Calculated properties

Q: What does DFT-r2SCAN give for Ta3MoAs4 (space group C2)?
A: The mean bond length between the Mo site and its 6 nearest neighbours is 2.594 Å.

Q: What does rVV10 give for Mo2TiSe6 (space group C2/m)?
A: The mean bond length between the Mo site and its 6 nearest neighbours is 2.615 Å.

Q: What does DFT-r2SCAN give for MoNb2N3 (space group Cm)?
A: The mean bond length between the Mo site and its 6 nearest neighbours is 2.211 Å.

Q: What does DFT-r2SCAN give for MoSn3S6Se2 (space group C2/m)?
A: The mean bond length between the Mo site and its 6 nearest neighbours is 2.474 Å.

Q: What does DFT-r2SCAN give for HfZr2MoN4 (space group P2/m)?
A: The mean bond length between the Mo site and its 6 nearest neighbours is 2.280 Å.